## clean TiN(100) surface, reaction Ru(PhEt)(Et-chd) → Ru(PhEt)* + Et-chd* (Ru(PhEt)(Et-chd) = (1-ethyl-1,4-cyclohexadiene)(ethylbenzene)ruthenium) at a full inhibitor layer of bis(dimethylamino)dimethylsilane (bound by SiMe2(NMe2)2 → SiC4H12N* + C2H6N*; 1.1 per nm²), cell footprint 1.78 nm²
optB88-vdW//r²SCAN+rVV10 results
remark: not checked against measurements; a spectator ligand has slipped on or left its metal; a structure isn't fully relaxed; from a constrained structure, not a true saddle
energy of the transition state with respect to the separated reactants: 1.66 eV
change in transition-state energy on inhibition, inhibited minus uninhibited, most favourable site on each surface: 1.68 eV

## W(110) (clean surface), reaction [C2H5S]* + HfCp(NMe2)3 → NMe2* + [C2H5S]Hf(C5H5)(NMe2)2 (HfCp(NMe2)3 = (cyclopentadienyl)tris(dimethylamido)hafnium) at a full inhibitor layer of ethanethiol (bound by EtSH → C2H5S* + ½ H2; 6.1 per nm²), less one molecule per cell,, cell footprint 1.48 nm²
optB88-vdW//r²SCAN+rVV10 results
remark: not checked against measurements; from a constrained structure, not a true saddle
energy of the transition state with respect to the separated reactants: 1.54 eV
activation barrier relative to the adsorbed state: 2.12 eV

## amorphous HfO2 film surface with an areal OH density of 6.7/nm², reaction O-H* + HfCp(NMe2)3 → O-Hf(C5H5)(NMe2)2* + HNMe2 (HfCp(NMe2)3 = (cyclopentadienyl)tris(dimethylamido)hafnium) at a full inhibitor layer of trichloro(propyl)silane (bound by Si(nPr)Cl3 + H* → SiC3H7Cl2* + HCl; 2.5 per nm²), less one molecule per cell,, cell footprint 1.19 nm²
rev-vdW-DF2//r²SCAN+rVV10 results
remark: not checked against measurements; a surface atom is drawn up, over an unknown barrier; from a constrained structure, not a true saddle; one patch of a glass that a learned potential made; the top may be a constrained point on the way into the layer
energy of the transition state with respect to the separated reactants: 0.52 eV
change in transition-state energy on inhibition, inhibited minus uninhibited, most favourable site on each surface: 1.93 eV

## Pt(111) (clean surface), reaction Ru(tmm)(CO)3 → C7H5O3Ru* + H* (by C-H scission; Ru(tmm)(CO)3 = tricarbonyl(trimethylenemethane)ruthenium) at a full inhibitor layer of ethanol (bound by EtOH → C2H5O* + ½ H2; 4.2 per nm²), less one molecule per cell,, cell footprint 1.67 nm²
r²SCAN+rVV10 results
remark: not checked against measurements
energy of the transition state with respect to the separated reactants: 0.37 eV
activation barrier relative to the adsorbed state: 1.16 eV
change in transition-state energy on inhibition, inhibited minus uninhibited, most favourable site on each surface: 3.40 eV
reaction energy from the separated reactants to the adsorbed products: -0.12 eV